DFT results

Q: What does hybrid DFT (HSE06) give for a F–O defect pair (Fᵢ–O_C) in 4H-SiC (4H polytype, charge 0, spin 1/2, on the quasi-cubic site of C, about Cs symmetry, nucleus: Si with 4 C at 1.88 to 1.89 Å, 5.0 Å from the atom with the most spin, mean of 2 alike)?
A: The spin density integrated over the atom's Voronoi cell is 0.007 electrons, the integrated s spin density inside the atomic PAW sphere is 0.003 electrons and the atomic p spin population ρ_p (PAW sphere) is 0.002 electrons.

Task: estimate the hybrid DFT (HSE06) result for a C-on-O substitution in cubic SrTiO₃.
Answer: shortest C–O separation, defect charge +4 1.28 Å, displacement of C from the lattice site in charge state +4 1.07 Å, shortest C–Ti separation, defect charge -2 1.86 Å and displacement of C from the lattice site in charge state -2 0.15 Å

Q: What does detailed balance with unit sticking on rev-vdW-DF2 give for (CH3)3CNH2 adsorbed on Mo(321) (remark: this method missed its lab check on binding energies)?
A: The desorption rate constant at 200 °C, log10(k/s⁻¹) is 1.6, the desorption rate constant at 300 °C, log10(k/s⁻¹) is 4.3 and the desorption rate constant at 400 °C, log10(k/s⁻¹) is 6.2.

Task: estimate the DFT (r2SCAN) result for an O atom (bonded to 1 In and 2 Ga; to 2 In and 2 Ga without the defect; 2.23 Å from the defect) at an O vacancy (charge +2; the missing O was bonded to 2 Ga and 1 Zn; nearest metals Zn at 2.0 Å, Ga at 2.2 Å, Ga at 2.3 Å, Ga at 2.5 Å and Ga at 3.3 Å) in amorphous In-Ga-Zn oxide (In:Ga:Zn = 2:1:1) (remark: not checked against measurements; a learned potential made the glass; without the cell's charged background, about 0.2 eV higher per unit of positive charge; with the core hole its sign may differ).
Answer: O 1s binding energy shift without final-state effects, relative to the O average in the defect-free film 1.00 eV and initial-state contribution to the O 1s binding energy shift, referenced to the same atom with no defect present 0.74 eV